Calculated properties

r²SCAN+rVV10//rev-vdW-DF2 gives B2 ScAl (remark: counts from a magnetic state of an element, which rev-vdW-DF2 finds nonmagnetic) a formation enthalpy of -0.5 eV/atom. r²SCAN+rVV10//rev-vdW-DF2 gives osbornite (TiN) (remark: not checked against measurements) a formation enthalpy of -2.0 eV/atom. In experiments on TiN (Fm-3m), the formation enthalpy is -338.1 kJ/mol, or -1.752 eV/atom (cubic, 298 K). optB88-vdW//rev-vdW-DF2 gives Rh2B (Pnma) (remark: not checked against measurements) a formation enthalpy of -0.2 eV/atom. RPBE//rev-vdW-DF2 predicts that MoCl3 (C2/c) (remark: not checked against measurements; open d shells are described poorly without a U) has a formation enthalpy of -0.8 eV/atom. In the lab, MoCl3 (phase not stated) shows a formation enthalpy of -92.5 kcal/mol (298 K).